Calculated properties

bare monoclinic ZrO2(-111), surface O atom (bonded to 2 Zr, and to Si of the adsorbate; 0.1 Å above the adsorbate-free surface's top heavy atom) beside intact adsorbed SiH(NMe2)3, coverage 0.75 per nm² / HSE06 ΔSCF on r2SCAN+rVV10 geometries (remark: its lab check passed, but had no case like this) / core-level O 1s binding energy (from the vacuum level of the adsorbate-free surface, calibrated to one measured line): 535.26 eV / core-level O 1s binding-energy shift (relative to the substrate's own line): 0.08 eV
amorphous phase of In-Ga-Zn-O with 5:1:6 cation stoichiometry, Ga atom (neighbours O at 1.82, 1.87 and 1.92 Å; H at 1.62 Å; nearest metal In at 2.96 Å; 1.62 Å from the defect) at an O vacancy holding one H (charge +1; as H on metal; the missing O was bonded to 3 In and 1 Ga; nearest metals Ga at 1.7 Å, In at 2.4 Å, In at 2.4 Å, In at 2.8 Å and Zn at 3.5 Å) / r²SCAN (remark: such values missed their lab check; a learned potential made the glass) / quadrupole coupling C_Q of ⁷¹Ga: 18.1 MHz / field-gradient asymmetry η: 0.76
gaseous Mo(NtBu)Br, name: bromo(tert-butylimido)molybdenum / CCSD(T)//ωB97X-D3(BJ) (remark: not checked against measurements; spin-contaminated) / vertical ionization energy: 7.87 eV
second intermediate in the aqueous cleavage of the Ge-O bond of GeF3-OSi(OH)3 (a cluster model of a silicate of Ge) by F⁻, 3 further explicit waters, etchant at 1 mol/L, associative path; at this point: adduct / B3LYP-D4/C-PCM / Ge-O distance (bond to the leaving group): 1.824 Å
a shorted capacitor of polar (Pca21) Hf0.5Zr0.5O2 (001) between Si-ended CoSi2(001) electrodes, 8 cation planes thick, ordered alloy, fluorite-type CoSi2 strained to fit the film, abrupt single-domain model, polarization counted from cubic fluorite, with 1 O added for each outermost cation at its top interface, polarized away from the top interface / RPBE on r2SCAN+rVV10 geometries (remark: not checked against measurements; the electrode is strained by up to 5.1%) / shift of the top interface's electron barrier from the stoichiometric interface's: -0.12 eV
freestanding ZrO2 membrane with (001) faces and 6 cation layers, derived from the polar oIII polymorph (Pca2_1), polar axis [001], 1×2 slab with 2 OH⁻ added to the positively poled face and 2 H⁺ to the negatively poled face, 2 Zr replaced by Y and 1 O removed per 53 Å² cell, Y in the outermost cation layer of the positively poled face / r2SCAN+rVV10 (remark: this method missed its lab check; includes a lasting rearrangement of the host; the doped film is only metastable with the dopants in the middle; includes a rearrangement of a face with the dopants in the middle) / segregation energy from the film's middle (negative if favorable): -0.174 eV per Y
cubic Ir [Fm-3m], C interstitial at the 60° 1/2⟨110⟩ dislocation, 1/2⟨110⟩(111) slip system, dislocation line along ⟨110⟩, one defect every 8.1 Å along the dislocation / GGA-PBEsol / distance of its best site from the core's centre: 2.5 Å
HCl-assisted oxidation by H2O2 in water of the Ge-Si bond in a Ge(OH)3-SiH3 cluster representing SiGe, 3 extra explicit H2O, preassociated etchant at 1 mol/L, multistep oxidation / ωB97M-V/SMD//B3LYP-D4 (remark: this method missed its lab check) / electronic energy of the reactant complex relative to the separated reactants: -54.7 kJ/mol / electronic energy of the first intermediate relative to the separated reactants (with the bond broken and nothing in its place): -98.3 kJ/mol / electronic energy of the second transition state relative to the separated reactants (Si-O forms and 2 H transfers): -42.5 kJ/mol / electronic energy of the second intermediate relative to the separated reactants (with the bond broken and nothing in its place): -83.6 kJ/mol / electronic energy of the third intermediate relative to the separated reactants (with the bond broken and nothing in its place): -99.6 kJ/mol / electronic energy of the fourth transition state relative to the separated reactants (Ge-O forms, O-O breaks and 2 H transfers): -21.8 kJ/mol
2H-AlN, oxygen-on-nitrogen substitution paired with a magnesium-on-aluminum substitution, charge +1, spin 1/2, about Cs symmetry, nucleus: N with 3 Al at 1.91 Å and 1 Mg at 2.21 Å, with the most spin / r2SCAN on HSE06 geometries (remark: in a test radical the isotropic part was over 25% off the all-electron value) / isotropic ¹⁴N hyperfine coupling a: 25.9 MHz / axial ¹⁴N hyperfine coupling b (A∥ = a + 2b): 22.9 MHz
Ga2O3 in the amorphous phase, O atom (bonded to 3 Ga; 3.29 Å from the defect) at interstitial H (charge -1; as H on metal; nearest metals Ga at 1.6 Å, Ga at 1.9 Å, Ga at 2.9 Å, Ga at 3.0 Å and Ga at 3.4 Å) / HSE06 on r2SCAN geometries (remark: such values missed their lab check; a learned potential made the glass; usually not the lowest form at this charge; includes a lasting rearrangement of the glass) / quadrupole coupling C_Q of ¹⁷O: 5.76 MHz
hexagonal Hf [P63/mmc], Pt_Hf at the (0001) I2 stacking fault / RPBE on r2SCAN geometries (remark: not checked against measurements; a lower structure may be missing) / segregation energy (on the site nearest the fault plane, negative if bound): -0.223 eV / segregation energy (on the lowest site near the fault, negative if bound): -0.239 eV
ferroelectric LiNbO3 [R3c], Gd on Li's site / DD-RSH-CAM (remark: a further charge may be stable) / highest stable charge: 2 e / lowest stable charge: 0.00 e
bare Al(111), surface Al atom (bonded to 10 Al, and to Zn of the adsorbate; 2.3 Å below the adsorbate-free surface's top heavy atom) beside the adsorbed product of the step ZnEt* → Zn* + Et* (earlier: ZnEt2 dissociates at its bond to Et), coverage 0.91 per nm² / PBEsol ΔSCF on r2SCAN+rVV10 geometries (remark: its lab check passed, but had no case like this; the product may have lower forms) / core-level Al 2p3/2 binding energy (from the Fermi level, calibrated to one measured line): 72.63 eV / core-level Al 2p3/2 binding-energy shift (relative to the substrate's own line): -0.01 eV
C-type Y2O3, yttrium vacancy defect paired with an oxygen vacancy defect, charge 0, spin 1/2, on the Y site with 6 O at a mean 2.28 Å, about C1 symmetry, nucleus: Y with 6 O at 2.19 to 2.32 Å, 2.28 Å from the atom with the most spin / PBEsol on HSE06 geometries (remark: this charge is never the stable one) / net spin on the atom (in its Voronoi cell): -0.011 electrons
zincblende InP, phosphorus antisite on the indium site paired with a phosphorus antisite on the indium site, charge -1, spin 1/2, about C1 symmetry, nucleus: P with 3 P at 2.22 to 2.26 Å, part of the defect, 4.81 Å from the atom with the most spin / DD-PBE0 on HSE06 geometries (remark: this charge is never the stable one; rough, as it's sensitive to the k-mesh; the isotropic part lacks core polarization) / isotropic ³¹P hyperfine coupling a: -4.59 MHz / axial ³¹P hyperfine coupling b (A∥ = a + 2b): 3.15 MHz
hydroxylated (-111) surface of monoclinic HfO2 with 2.3 terminal and 2.3 bridging OH groups per nm², N atom (in C4H12N2Sb; bonded to 2 C and Sb, and to Hf of the surface; one of 2 alike) of the adsorbed product of the step O-H* + Sb(NMe2)3 → O-Sb(NMe2)2* + HNMe2, at a coverage of 0.76/nm² / PBEsol ΔSCF on r2SCAN+rVV10 geometries (remark: its lab check passed, but had no case like this; the product may have lower forms; less sure, as electrons probably drifted into a level that the hole pulls down) / core-level N 1s binding energy (from the vacuum level of the adsorbate-free surface, calibrated to one measured line): 404.00 eV